Calculated properties

| Compound | Space group | Method | Shear modulus [GPa] | Young's modulus E [GPa] | experiment |
|---|---|---|---|---|---|
| aluminum(III) oxide | Cm, No. 8 | r²SCAN | 91 | 226 | Al2O3 (phase not stated): shear modulus 155 GPa (ceramic, 99.9% pure), Young's modulus 400 GPa (platelets) |
| LiLuPt3Be13 | Imm2, No. 44 | r²SCAN | 133 | 307 | - |
| Ag4SbPS6 | Cm, No. 8 | r²SCAN | 12 | 34 | - |
| Ti4AlSiN2 | Pmmn, No. 59 | r²SCAN | 132 | 318 | - |
| Tl3IO6 | R3, No. 146 | r²SCAN | 14 | 37 | - |
| tantalum heminitride | P-31m, No. 162 | r²SCAN | 163 | 415 | Ta2N (P63/mmc): Young's modulus 350 GPa (as-sputtered, less dense than annealed film, on sapphire, nanoindentation) |
| Mg2ZrN2 | P-3m1, No. 164 | r2SCAN+rVV10 | 63 | 161 | - |
| AlTi4N3 | P63/mmc | GGA-PBEsol | 161 | 386 | shear modulus 127 GPa, Young's modulus 310 GPa |